Calculated properties

Q: What does r²SCAN give for Ti3TaC [C2/m]?
A: The states at Fermi level with spin-orbit coupling is 1.01 per eV per atom and the cohesive energy with spin-orbit coupling is 6.17 eV/atom.

Q: What does r²SCAN give for Pd3AuGa [P-1]?
A: The states at Fermi level with spin-orbit coupling is 0.40 per eV per atom.

Task: estimate the r²SCAN result for Ag4SnSb [P4mm].
Answer: states at Fermi level with spin-orbit coupling 0.29 per eV per atom

Task: estimate the r²SCAN result for NiCo5Te8 [F-43m].
Answer: states at Fermi level with spin-orbit coupling 0.40 per eV per atom

Q: What does r²SCAN give for HfIr3Ga2 [P4/mmm]?
A: The states at Fermi level with spin-orbit coupling is 0.23 per eV per atom.

Q: What does r²SCAN+rVV10 give for GaBi [P4/nmm]?
A: The states at Fermi level with spin-orbit coupling is 0.36 per eV per atom.

Q: What does r²SCAN give for Mg2AgAu4Zn [P4/mmm]?
A: The states at Fermi level with spin-orbit coupling is 0.26 per eV per atom.

Task: estimate the r²SCAN result for V3W3B4 [Amm2].
Answer: states at Fermi level with spin-orbit coupling 0.46 per eV per atom and cohesive energy with spin-orbit coupling 6.78 eV/atom